Calculated properties

(001)-oriented monoclinic HfO2 on amorphous SiO2, Hf atom (bonded to 6 O at 2.07 to 2.33 Å; 2.0 Å from the defect's centre; 1.4 Å into the monoclinic HfO2 from the interface) at an O vacancy (charge 0; 1.5 Å into the monoclinic HfO2 from the interface) in a stack | r²SCAN ΔSCF on HSE06 geometries (remark: atoms' shifts narrowly missed their lab check; one small model of the interface; the frozen core made Hf's shifts 21% too large in test molecules) | ΔBE (Hf 4f, same atom, with defect minus without): -0.51 eV
monoclinic HfO2 in P21/c, Al on Hf's site next to Al on Hf's site, charge 0, atom: Hf with 6 O at 1.98 to 2.24 Å, 3.6 Å from the defect | HSE06 ΔSCF on r²SCAN geometries (remark: such values missed their lab check, which had only other elements; the frozen core may make Hf's shifts 10 to 20% too large) | Hf 4f XPS chemical shift relative to the defect-free host: 0.09 eV